When TiMo3Se2Te6 [P3m1] is calculated with r2SCAN+SOC, the density of states within about 0.4 eV of the Fermi level is 0.237 states/eV per atom.
We ran PBEsol on Al$_{\mathrm{Co}}$[0] in trigonal Co-Al compound CoAl$_{11}$ [P$\bar{3}$m1] (calculated in a cell of 48 atoms) and found that its density of states within about 0.4 eV of the Fermi level is 0.445 states/eV per atom, its spin polarisation near the Fermi level is -1.87 % and its largest spin moment on one atom is 0.305 μB.